Q: What does transition-state theory on PBE0-D3(BJ) give for the gas-phase reaction TeEt2 + HF → TeEtF + C2H6 (remark: not checked against measurements; the barrier from the reactants' complex may be much higher)?
A: The log10(k′/s⁻¹), with k′ the pseudo-first-order rate constant at 100 Pa co-reactant and 200 °C is -19.4, the log10(k′/s⁻¹), with k′ the pseudo-first-order rate constant at 100 Pa co-reactant and 300 °C is -15.4 and the log10(k′/s⁻¹), with k′ the pseudo-first-order rate constant at 100 Pa co-reactant and 400 °C is -12.7.

Q: What does transition-state theory on r2SCAN-D4//PBE0-D3(BJ) give for the gas-phase reaction Sb(NEt2)3 + H2O → Sb(NEt2)2(OH) + HNEt2 (remark: not checked against measurements; the barrier from the reactants' complex may be much higher)?
A: The log10(k′/s⁻¹), with k′ the pseudo-first-order rate constant at 100 Pa co-reactant and 200 °C is 1.0, the log10(k′/s⁻¹), with k′ the pseudo-first-order rate constant at 100 Pa co-reactant and 300 °C is 1.2 and the log10(k′/s⁻¹), with k′ the pseudo-first-order rate constant at 100 Pa co-reactant and 400 °C is 1.4.